Computed values

r2SCANh predicts that NaBa3TaO6 (No. 167) has a theoretical E_g^dir of 4.71 eV, a theoretical band gap including spin-orbit coupling of 4.71 eV, a ρ of 6.50 g cm⁻³ and a decomposition energy (negative if stable) of -70 meV/atom.
r2SCAN+rVV10 predicts that WO(PO4) (No. 62) (remark: the magnetic order is undecided) has a maximum local magnetic moment of 0.42 μB, a magnetic polarization J of 0.12 T, a magnitude of the spin polarisation P at the Fermi energy of 96 % and an energy of the lowest non-ferromagnetic order relative to the ferromagnetic state of 3 meV per magnetic atom.
r2SCANh predicts that perovskite CsCaH3 (No. 221) has a theoretical E_gap of 4.32 eV.
HSE06+D3 gives KCuGa2Ge2 (R-3m) a net magnetic moment μ of 0.00 μB/atom.
r2SCAN meta-GGA gives NaLiTcO4 (No. 74) a mean atomic volume of 11.9 Å³ per atom.
r2SCAN+rVV10 gives CaMnNH (No. 166) a maximum local magnetic moment of 3.47 μB and a magnetic polarization J of 0.00 T.
HSE06 hybrid DFT predicts that Li13Sb3Te2 (No. 12) has a theoretical E_g^dir of 1.97 eV.
vdW-DF-cx predicts that NbSeCl (No. 164) has an E_exf of 20.7 meV Å⁻².
r2SCAN meta-GGA gives Li7N2F (No. 63) a ρ of 1.48 g cm⁻³, a decomposition energy (negative if stable) of 37 meV/atom and a cohesive energy per atom of 3.10 eV atom⁻¹.
GGA-PBE gives K3Sc5O9 (No. 164) a mean atomic volume of 14.6 Å³ per atom.
r2SCAN+rVV10 gives Li3YBi2 (P-3m1) a theoretical E_gap of 0.00 eV.
DD-r2SCANH predicts that chalcopyrite BeSiP2 has a theoretical E_gap of 2.01 eV.
r2SCAN+rVV10 gives NiReCl6 (Fdd2) a maximum local magnetic moment of 1.79 μB, a magnetic polarization J of 0.06 T and an energy of the lowest non-ferromagnetic order relative to the ferromagnetic state of -42.3 meV per magnetic atom.
r2SCAN meta-GGA predicts that TiNiGe (P63mc) has an enthalpy of formation of -0.40 eV atom⁻¹.
r2SCAN meta-GGA gives TbPd6Au (No. 225) a ρ of 12.67 g cm⁻³, a decomposition energy (negative if stable) of 1 meV/atom and a DOS at E_F of 0.55 per eV per atom.
r2SCAN meta-GGA predicts that Ta2V3Cu (P63/mmc) has a theoretical E_gap of 0.00 eV.
r2SCAN+U predicts that MgFeSi2O6 (No. 87) has an enthalpy of formation of -2.75 eV atom⁻¹. When MgFeSi2O6 (hypersthene, Pbca) is measured, the formation enthalpy is -658.6 kcal/mol.
GGA-PBEsol gives YFe2Ge2 (I4/mmm) a mean atomic volume of 15.6 Å³ per atom.
r2SCAN meta-GGA gives LiCa2Mg (No. 221) a mean atomic volume of 31.8 Å³ per atom.
r2SCAN meta-GGA predicts that Ti3Pt3Al2 (No. 166) has a ρ of 10.41 g cm⁻³, a decomposition energy (negative if stable) of 102 meV/atom, a cohesive energy per atom of 5.68 eV atom⁻¹ and a DOS at E_F of 0.59 per eV per atom.
r2SCAN meta-GGA predicts that AlB2-type LuB2 (without spin polarization) has a K_0 of 183 GPa.
r2SCAN+U+rVV10 gives MnWCl5 (No. 20) a mean atomic volume of 24.7 Å³ per atom.
r2SCAN+U predicts that FeOBr (Pmmn) has an enthalpy of formation of -1.23 eV atom⁻¹.
r2SCAN meta-GGA gives CsNi3Sn5 (No. 99) a net magnetic moment μ of 0.00 μB/atom.
r2SCAN meta-GGA predicts that Li3NiGa2 (No. 156) has a theoretical E_gap of 0.00 eV.
r2SCAN meta-GGA gives Ba2AgNiO4 (No. 65) a mean atomic volume of 16.1 Å³ per atom.
r2SCAN+U gives Fe2CrF6 (No. 3) a net magnetic moment μ of 0.00 μB/atom.
r2SCAN+U predicts that Mn9O8F2 (No. 3) has a net magnetic moment μ of 0.00 μB/atom.
r2SCAN meta-GGA gives AgMgN (Fddd) a high-frequency dielectric constant ε_∞ (r2SCAN) of 9.14.
r2SCAN meta-GGA gives TlZrTe2 (No. 194) a K_0 of 35 GPa.
HSE06 hybrid DFT gives NaAg(OH)2 (No. 12) a mean atomic volume of 11.4 Å³ per atom.
r2SCAN meta-GGA gives LuWRe2 (Pm-3m) (no spin) a mean atomic volume of 16.8 Å³ per atom.